Calculated properties

an O vacancy near the interface of amorphous Al2O3 on amorphous SiO2 (4.5 Å into the amorphous SiO2 from interface 2, at a site bonded to 2 Si) was studied in DFT-HSE06 (remark: one site in one model; a metastable level; not converged with the cell's size; this method missed its lab check; includes rebonding), where its charge transition level above the a-Al$_{2}$O$_{3}$ VBM for +2 → +1, at the fixed geometry of the initial charge state equals 5.30 eV, its reorganization energy in the final charge state, q = +2 → +1 equals 2.27 eV, its charge transition level above the a-Al$_{2}$O$_{3}$ VBM for +1 → +2, at the fixed geometry of the initial charge state equals 0.73 eV, its reorganization energy in the final charge state, q = +1 → +2 equals 2.30 eV and its ΔQ between the relaxed geometries of charge states +2 and +1 equals 12.7 amu^½ Å.